Task: estimate the HSE06 result for a film with its surfaces parallel to the (10-10) planes of HfRhAs (film thickness ~11 Å, plane indexed on the ordered lattice).
Answer: D(E) averaged from about 0.2 eV below to about 0.2 eV above EF 0.425 states/eV per atom

Task: estimate the r2SCAN+SOC result for HfIr2Ga (space group Fmmm).
Answer: D(E) averaged from about 0.4 eV below to about 0.4 eV above EF 0.233 states/eV per atom

Q: What does r2SCAN give for an In dopant on a Pt site in Ba4PtO6 (space group R-3c) (1 out of 4)?
A: The lattice constant a is 10.29 Å, the unit cell dimension c is 12.74 Å, the average of the 6 shortest interatomic distances from the doping site is 2.242 Å and the change in average atomic volume is 1.182 %.

Task: estimate the r2SCAN result for Y2Cu3AlGa (space group Cm).
Answer: bulk elastic modulus 88 GPa

Task: estimate the HSE06 result for a neutral Si vacancy in Nb4AuSiC2 (space group P-6m2) (32-atom cell).
Answer: D(E) averaged from about 0.4 eV below to about 0.4 eV above EF 0.373 states/eV per atom

Task: estimate the PBEsol result for an In dopant on a Ge site in Mn2CoGe (space group P4/mmm) (1 out of 8).
Answer: lattice constant a 3.599 Å, unit cell dimension c 3.632 Å, average of the 12 shortest interatomic distances from the doping site 2.629 Å and change in average atomic volume 1.818 %

Task: estimate the HSE06 result for a neutral Zr monovacancy in a sheet of ZrBrCl (calculated in a cell of 36 atoms) (remark: doubtful: a hybrid seldom loses a moment, so this one has probably kept a false state from its start).
Answer: calculated width of the largest electronic gap close to EF 0.474 eV, total magnetic moment per cell 0.000 μB and largest on-site spin moment 0.001 μB

Q: What does r2SCAN give for a neutral Ti monovacancy in Ti2NbGe2 (space group P4/mbm) (calculated in a cell of 40 atoms)?
A: The D(E) averaged from about 0.4 eV below to about 0.4 eV above EF is 0.553 states/eV per atom.

Q: What does PET-OMat-S (machine-learned potential) give for RhCo5Ni2 (space group Pmmn) (remark: without LO-TO splitting)?
A: The maximum zone-center phonon frequency (no LO-TO splitting) is 271 cm-1.

Task: estimate the PBEsol result for a neutral La-on-Li antisite defect (site 2 of 3) in Li3LaAt6 (space group C2) (calculated in a cell of 30 atoms).
Answer: total magnetic moment per cell 2 μB and largest on-site spin moment 0.482 μB

Q: What does PET-OMat-S (machine-learned potential) give for Ti5NbCo4 (space group P4/mmm) (remark: without LO-TO splitting)?
A: The maximum zone-center phonon frequency (no LO-TO splitting) is 311 cm-1.

Q: What does r2SCAN give for Ga6AsN5 (space group P31m)?
A: The density ρ is 6.031 g/cc, the average nearest-neighbor distance ⟨dNN⟩ is 1.996 Å, the lattice constant a is 5.756 Å, the unit cell dimension c is 5.406 Å, the mean N–neighbor distance (4 nearest neighbors) is 1.983 Å and the mean As–neighbor distance (4 nearest neighbors) is 2.344 Å.

Q: What does MACE-MPA-0 (machine-learned potential) give for the (10-10) face of CaLa2ZrO6 (space group R-3) (3.4 Å slab)?
A: The γ_surf is 0.75 J m⁻².

Task: estimate the PBEsol result for a neutral He interstitial in UIrSi (space group Pnma) (24-atom cell) (remark: doubtful: the result may have an error that comes from the set-up or the analysis).
Answer: largest on-site spin moment 1.130 μB

Q: What does PBEsol give for the (001) face of TaPd2Au6 (space group C2/m) (12.2 Å slab) (remark: doubtful)?
A: The D(E) averaged from about 0.2 eV below to about 0.2 eV above EF is 0.596 states/eV per atom.

Task: estimate the HSE06 result for a Pb dopant on a Sn site (site 1 of 3) in Ba2Ir3AgSn4 (space group C222) (1 out of 12).
Answer: energy of substitution 0.74 eV